DFT results

H2S adsorbed on bare monoclinic HfO2(001), coverage 0.95 per nm², intact / rev-vdW-DF2//r2SCAN+rVV10 (remark: not checked against measurements; the surface is metastable, as it has a lower form; at best metastable, as a reacted form is lower in r2SCAN+rVV10) / adsorption energy (negative if bound): -0.92 eV
NH3 adsorbate on non-crystalline InGaZnO4 with an areal density of 6.9 OH groups per nm², molecular adsorbate, areal density 0.86 nm⁻² / RPA+rSE@PBEsol//r2SCAN+rVV10 (remark: not checked against measurements; one small patch, and a learned potential made the glass; the surface is metastable, as it has a lower form) / adsorption energy (negative if bound): -0.98 eV
In_4 cluster adsorbed on Cu(100), putative global minimum, unreacted with the surface / RPBE (remark: the same calculation in r2SCAN+rVV10 missed its lab check) / per-atom dissociation energy of the supported cluster into isolated adatoms: -0.01 eV / binding energy of one atom to the rest of the adsorbed cluster, relative to an isolated adatom (positive if bound): -0.01 eV / E_b/n relative to isolated gas-phase atoms (positive = bound): 2.28 eV / energy cost of dividing into two surface-bound clusters with 2 and 2 atoms: -0.03 eV
polar orthorhombic (Pca21) HfO2 with Gd on 12.5% of the cation sites and compensating vacancies on 3.12% of the O sites, biaxially strained (+2%) (001) film, one Hf28Gd4O62 special quasi-random supercell, monodomain state, direction 1 the long axis and direction 3 the polar axis, with P measured from fluorite / DFT-LDA (remark: not checked against measurements) / piezoelectric stress constant e33: -1.62 C/m² / piezoelectric stress constant e31: -1.35 C/m² / piezoelectric stress constant e32: -1.24 C/m² / piezoelectric stress constant e15: -0.15 C/m² / piezoelectric stress constant e24: 0.52 C/m²
Y-doped tetragonal (P42/nmc) Hf0.5Zr0.5O2 with Y on 18.8% of cation sites and compensating vacancies on 4.69% of O sites, stress-free, Hf13Zr13Y6O61 SQS supercell, one configuration / r2SCAN+rVV10 (remark: the tetragonal cell is distorted, and is tetragonal only on average; nearer to cubic than to tetragonal) / ρ: 7.703 g/cc / ω_eff of the polar phonons: 256 1/cm
am-Al2O3 with a surface OH concentration of 7.2 per nm², C atom (bonded to 3 H and C; one of 2 alike) of intact adsorbed AlMe2(OiPr), adsorbate coverage of 0.90 per nm² / PBEsol ΔSCF on r2SCAN+rVV10 geometries (remark: not checked against measurements; one small patch, and a learned potential made the glass; the surface is metastable, as it has a lower form; a bond of the surface opens) / C 1s core-level shift (CLS) referenced to the C atom with 3 H and one C as neighbors in an isolated AlMe2(OiPr) molecule: -0.51 eV
gas-phase dissociative ionization e⁻ + InH2(NMe3) → InH2 + NMe3⁺ + 2 e⁻ / PBE0-D3(BJ)//ωB97X-D3(BJ) (remark: not checked against measurements) / 0 K thermochemical limit for the reaction: 8.31 eV
alpha-quartz silica, carbon–tin defect pair (C_O–Sn_Si), charge -1, spin 1/2, about C1 symmetry, nucleus: Sn with 3 O at 1.96 Å and 1 C at 2.02 Å, part of the defect, 2.02 Å from the atom with the most spin / hybrid DFT (HSE06) / Voronoi spin population of the atom: 0.026 electrons / s-projected spin magnetization within the atom's PAW sphere: -0.013 electrons / PAW-sphere p spin population of the atom: 0.005 electrons / atomic d spin population ρ_d (PAW sphere): 0.024 electrons / f-orbital spin population in the atom's PAW sphere: 0.007 electrons
the gas-phase reaction ZrMe4 + H2O → ZrMe3(OH) + CH4 / CCSD(T)//PBE0-D3(BJ) (remark: not checked against measurements; the reactants first form a complex; the barrier from the reactants' complex may be much higher) / single-step enthalpy of the transition state relative to separated reactants at 298 K: -12.6 kJ mol⁻¹
HfF4(100) facet, ligand transfer F* + AlCl(CH3)2 → CH3* + AlFCl(CH3), which hands CH3 to a top Hf atom (originally bonded to 6 F), simulation cell with a 1.52 nm² cross-section parallel to the surface / RPBE//r2SCAN+rVV10 (remark: not checked against measurements) / adsorption energy E_ads prior to reaction, with negative values for exothermic adsorption: -0.30 eV / reaction energy from the separated reactants to the separated products: 0.49 eV / final-state energy before desorption, relative to the separated reactants: -0.08 eV / desorption energy of the gaseous reaction product: 0.57 eV
a free-standing (110) film of 6 cation layers cut from tetragonal (P42/nmc) ZrO2, indexed on a 3.6 × 3.6 × 5.2 Å cell, with 2 × (O replaced by NH) on each face per 26 Å² cell / HSE06 on r2SCAN+rVV10 geometries (remark: not checked against measurements; it may have no barrier to the lower form; only metastable) / surface energy (mean of both faces, relative to the crystal and free NH3 and H2O at 0 K): 2.8 J/m2 / excess energy over the bulk monoclinic (P21/c) polymorph and free NH3 and H2O molecules at 0 K: 862.6 meV per cation / ΔE per O → NH substitution vs. the bare slab (NH3 in, H2O out, negative if favorable): 0.829 eV
Si2N2O (amorphous surface, NH2: 1.7 nm⁻², OH: 3.4 nm⁻², NH: 3.4 nm⁻²), band of the rock of NH2 bonded to Si (mixed with the bend of OH bonded to Si; the lower in wavenumber of 2 such; one mode per cell), cell covering 1.2 square nanometres / rev-vdW-DF2 (remark: such values missed their lab check in r2SCAN+rVV10; one small patch, and a learned potential made the glass) / harmonic vibrational frequency: 834 1/cm
wurtzite GaN containing 50 at.% scandium relative to total cations, (0001) film, +1% epitaxial strain, one Ga24Sc24N48 SQS supercell, single-domain state / DFT-LDA (remark: not checked against measurements) / piezoelectric stress constant e33: 3.62 C/m² / piezoelectric stress constant e31: -0.70 C/m² / piezoelectric stress constant e15: -0.16 C/m² / effective piezoelectric stress coefficient e31,f of a clamped film: -4.56 C/m²
process CFCl3(g) + e⁻ → CFCl2(g) + Cl⁺(g) + 2e⁻ / CCSD(T)//ωB97X-D3(BJ) / 0 K thermochemical limit for the reaction: 16.09 eV
bixbyite indium oxide, zinc-for-indium substitution (Zn_In), -1 charge state, on the C2 indium site / DFT (PBEsol) / d(Zn–O) for the 2 closest O atoms: 2.09 Å / longitudinal force constant Φ_L(Zn–O) for the 2 O atoms nearest to Zn: 2.0 eV/Å² / 3rd to 4th shortest Zn–O interatomic distance: 2.20 Å / Zn–O bond-stretching force constant k (3rd–4th closest O atoms): 0.0 eV/Å² / zinc–oxygen separation for the 5th to 6th closest neighbouring oxygen atoms: 2.23 Å / bond-stretching force constant k between Zn and its 5th through 6th closest O atoms: 0.0 eV/Å²
the gas-phase reaction ZrCl4(NCMe) → ZrCl4 + MeCN, NCMe: acetonitrile / CCSD(T)//PBE0-D3(BJ) (remark: not checked against measurements) / bond dissociation enthalpy (BDE) at 298 K: 66.3 kJ mol⁻¹
gas-phase reaction HCl + cyclo[NHSiH2NHSiH2] → NH2SiH2NHSiH2Cl, second reactant: a molecular model of a silazane ring of two Si; surface modeled: silicon nitride / ωB97X-D3(BJ) (remark: a structure keeps a stray imaginary mode) / length of the reacting Si–N bond in the second reactant: 1.73 Å / Mayer bond index for the Si-N bond that reacts in the second reactant: 1.05 / Hirshfeld charge of the reacting Si atom in the second reactant: 0.42 e
the gas-phase dissociative ionization e⁻ + tBuOH → (CH3)2COH⁺ + CH3 + 2 e⁻, parent molecule: tert-butanol / PBE0-D3(BJ)//ωB97X-D3(BJ) / 0 K thermochemical limit for the reaction: 9.60 eV
reaction between adsorbed Al(N(CH3)2)2 and adsorbed RuCl2(CO)3 yielding Al(N(CH3)2)2Cl and RuCl(CO)3 adsorbates on aluminum-terminated RuAl(100) / optB88-vdW//rev-vdW-DF2 (remark: this method puts whole depositions too far uphill) / reaction energy with each species adsorbed separately: -1.24 eV
aqueous [Ga(NH3)3(OH)(H2O)2]²⁺ ion, octahedral, S = 0 / B3LYP-D4/C-PCM with no outer waters / bond distance d(O–H) for the H with the most positive atomic charge: 0.973 Å / zero-point energy: 470.7 kJ mol⁻¹ / number of atoms directly bonded to the gallium atom: 6
MIM structure with a monoclinic HfO2(010) dielectric, TiN(001) electrodes and 3.7 × 10¹⁴ cm⁻² of excess O, La on Ti's site (0.5 Å outside the electrode's outer plane; nearest its centre are La at 0.0 Å, O at 2.2 Å and N at 2.3 Å) in a stack / PBEsol on r2SCAN geometries (remark: atoms' shifts narrowly missed their lab check; one small model of the interface) / initial-state Ti 2p XPS shift produced by the defect at a single atomic site 3.0 Å from its center: 0.11 eV / initial-state Ti 2p XPS shift produced by the defect at a single atomic site 3.1 Å from its center: -0.03 eV / initial-state Ti 2p XPS shift produced by the defect at a single atomic site 3.2 Å from its center: -0.17 eV / initial-state Hf 4f XPS shift produced by the defect at a single atomic site 3.2 Å from its center: -0.40 eV / initial-state Ti 2p XPS shift produced by the defect at a single atomic site 3.3 Å from its center: -0.02 eV / defect-induced initial-state Ti 2p binding-energy shift averaged over 3 atoms 3.4 Å from the defect center: 0.12 eV
elementary step CH3CHC* + * → CH2CHC* + H* on Ru(10-11) / optB88-vdW//rev-vdW-DF2 (remark: not checked against measurements) / reaction energy with each species adsorbed separately: -0.29 eV
zinc-blende boron phosphide (space group F-43m, #216), fluorine interstitial (F_i), +1 charge state, excluding phonon scattering by free carriers / r2SCAN + T-matrix and Boltzmann transport (remark: this method missed its lab check on dopants that give free carriers; rough, as an atom is too loosely held to be harmonic; its structure depends on the supercell's size) / number density of defects degrading the 300 K lattice thermal conductivity by 10%: 5.8e+18 per cm³ / number density of defects degrading the 300 K lattice thermal conductivity by 50%: 1.1e+20 per cm³
the reaction Ta(N(CH3)2)3(NH2)* → Ta(N(CH3)2)3(NH)* + H* on N-terminated ε-TaN(10-11) / harmonic transition-state theory on optB88-vdW//rev-vdW-DF2 (remark: the same calculation in rev-vdW-DF2 missed its lab check on barriers) / log10(k_1/s⁻¹), forward step, T = 200 °C: 5.4 / log10(k_1/s⁻¹), forward step, T = 300 °C: 6.8 / log10(k_1/s⁻¹), forward step, T = 400 °C: 7.8 / log₁₀(k_−1/s⁻¹), reverse step, per site with θ = 1 for each reacting adsorbate, T = 300 °C: -6.7